At the ωB97M-V//ωB97X-D3(BJ) level, the gas-phase dissociative electron attachment e⁻ + MoCl5(NHMe2) → MoCl4(NHMe2)⁻ + Cl (remark: not checked against measurements; far from the other functionals) shows a thermochemical threshold Eth(0 K) of -1.25 eV.
At the CCSD(T)//ωB97X-D3(BJ) level, the gas-phase dissociative electron attachment e⁻ + Ag(CNMe) → Ag⁻ + CNMe (CNMe: methyl isocyanide) (remark: not checked against measurements) shows a thermochemical threshold Eth(0 K) of -0.99 eV.
At the PBE0-D3(BJ)//ωB97X-D3(BJ) level, the gas-phase dissociative ionization e⁻ + InMe2(CH2Ph) → InMe2⁺ + CH2Ph + 2 e⁻ (remark: not checked against measurements) shows a thermochemical threshold Eth(0 K) of 7.94 eV.
At the B2GP-PLYP-D3(BJ)//ωB97X-D3(BJ) level, the NbFCl + F⁺ + 2e⁻ channel in the electron ionization of gas-phase NbF2Cl (remark: not checked against measurements) shows a thermochemical threshold Eth(0 K) of 23.24 eV.
At the CCSD(T)//ωB97X-D3(BJ) level, the gas-phase dissociative ionization e⁻ + Sc(vinyl)Cl2 → ScCl2⁺ + C2H3 + 2 e⁻ (remark: not checked against measurements) shows a thermochemical threshold Eth(0 K) of 10.81 eV.
At the B2GP-PLYP-D3(BJ)//ωB97X-D3(BJ) level, the gas-phase dissociative ionization e⁻ + RhOBr → RhBr⁺ + O + 2 e⁻ (remark: not checked against measurements) shows a thermochemical threshold Eth(0 K) of 12.78 eV.
At the CCSD(T)//ωB97X-D3(BJ) level, the gas-phase ion-pair formation e⁻ + IrMe(CO)2 → IrMe(CO)⁻ + CO⁺ + e⁻ (remark: not checked against measurements) shows a thermochemical threshold Eth(0 K) of 13.72 eV.
At the B2GP-PLYP-D3(BJ)//ωB97X-D3(BJ) level, the gas-phase ion-pair formation e⁻ + ZrCl3(StBu) → ZrCl2(StBu)⁺ + Cl⁻ + e⁻ (remark: not checked against measurements) shows a thermochemical threshold Eth(0 K) of 8.05 eV.
At the B2GP-PLYP-D3(BJ)//ωB97X-D3(BJ) level, the gas-phase dissociative ionization e⁻ + HfClBr3 → HfClBr2 + Br⁺ + 2 e⁻ (remark: not checked against measurements) shows a thermochemical threshold Eth(0 K) of 16.29 eV.
At the ωB97M-V//ωB97X-D3(BJ) level, the gas-phase ion-pair formation e⁻ + VCl3(SMe) → VCl2(SMe)⁺ (rearranged) + Cl⁻ + e⁻ (remark: not checked against measurements) shows a thermochemical threshold Eth(0 K) of 8.24 eV.
At the PBE0-D3(BJ)//ωB97X-D3(BJ) level, the gas-phase DEA reaction SnF2Br + e⁻ → SnFBr + F⁻ (remark: not checked against measurements) shows a thermochemical threshold Eth(0 K) of -0.43 eV.
According to CCSD(T)//ωB97X-D3(BJ), the gas-phase dissociative electron attachment e⁻ + GaH(NEtMe) → GaH + NEtMe⁻ (remark: not checked against measurements) has a thermochemical threshold Eth(0 K) of 1.04 eV.
At the PBE0-D3(BJ)//ωB97X-D3(BJ) level, the gas-phase DEA reaction MnH(CO) + e⁻ → Mn(CO) + H⁻ (remark: not checked against measurements; a ligand is only loosely held, with no true bond) shows a thermochemical threshold Eth(0 K) of 2.02 eV.
According to B2GP-PLYP-D3(BJ)//ωB97X-D3(BJ), dissociative electron attachment to gas-phase ZrHF3 yielding ZrHF2⁻ + F (remark: not checked against measurements) has a thermochemical threshold Eth(0 K) of 6.02 eV.
According to B2GP-PLYP-D3(BJ)//ωB97X-D3(BJ), the gas-phase ion-pair formation e⁻ + Sn(OH)(dmap) → Sn(dmap)⁺ + OH⁻ + e⁻ (dmap: 1-dimethylamino-2-propoxo) (remark: not checked against measurements) has a thermochemical threshold Eth(0 K) of 7.69 eV.
At the ωB97M-V//ωB97X-D3(BJ) level, the electron-induced dipolar dissociation of gaseous SiBrI2 into I⁻ and SiBrI⁺ (remark: not checked against measurements) shows a thermochemical threshold Eth(0 K) of 7.38 eV.